First-principles data

compound; space group; system; method; remark; result
breaking of the Si-O bond in a cluster model of SiO2, Si(OSiH3)2F-OSiH3, on reaction with HF in the aqueous phase; -; microsolvated by 3 extra waters, 1 mol/L etchant, associative route; PBE0-D3(BJ)/SMD//B3LYP-D4; "this method missed its lab check; the change with temperature is unreliable"; log10 of the Eyring rate constant per bond (s⁻¹) at 80 °C and 1 M etchant 3.9
Ca3Pd2; R-3; r2SCAN structure; r2SCAN + spin-orbit coupling; -; "ballistic-limit conductance per cross-sectional area, current crossing the (0001) plane 0.271 ×10¹⁵ S/m²; ballistic-limit conductance per cross-sectional area, current crossing the (10-10) plane 0.224 ×10¹⁵ S/m²; ballistic-limit conductance per cross-sectional area, current crossing the (11-20) plane 0.224 ×10¹⁵ S/m²; ballistic-limit conductance per cross-sectional area, current crossing the (10-11) plane 0.232 ×10¹⁵ S/m²"
Si(100)-(2×1), with one Br on each dimer atom; -; "etch step (*Si)2SiBr2 + Br(g) → (*Si)SiBr3 + *Si• (Br• breaking the Si-Si back bond; once the site has reacted with 1 Br2), 1.18 nm² cell"; HSE06-D3(BJ)//r2SCAN+rVV10; "not checked against measurements; includes the strain of a crowded layer; its electronic state is in doubt; one ligand starts as a bridge to another atom; other bonds change too; without the halogen atom's spin-orbit coupling"; ΔE_ads before reaction (negative if bound) -0.39 eV
Ba-doped polar orthorhombic HfO2 (Pca2₁) with Ba on 3.12% of cation sites and charge-compensating vacancies on 1.56% of O sites; -; (111)-oriented film at -3% biaxial strain, single Hf31BaO63 special quasirandom structure; r2SCAN+rVV10; -; "effective CN of Ba 6.8; average length of bonds to Ba 2.563 Å; effective CN of Hf 6.6; average length of bonds to Hf 2.107 Å; effective CN of O 3.3; average length of bonds to O 2.107 Å"